According to PET-MAD-S 1.6 (machine-learned potential), BC8 Ge(110) surface (7.3-Å-thick slab passivated with hydrogen) has a surface energy γ relative to the bulk crystal and gas-phase H2 of 0.452 J/m^2.

At the PBEsol level, the (11-20) surface of SnGe2 [P3m1] (8.5 Å film, hydrogen-capped) shows a surface energy γ relative to the bulk crystal and gas-phase H2 of 0.353 J/m^2.

According to PBEsol, orthorhombic Sn2SiGe3(100) surface [Imm2] (8.3-Å-thick slab passivated with hydrogen) has a surface energy γ relative to the bulk crystal and gas-phase H2 of 0.338 J/m^2.

At the r²SCAN level, monoclinic ordered Si0.5Ge0.5(001) surface [C2/m] (13.4-Å-thick slab passivated with hydrogen) (remark: doubtful: it includes the strain energy of another functional's geometry) shows a surface energy γ relative to the bulk crystal and gas-phase H2 of 0.365 J/m^2.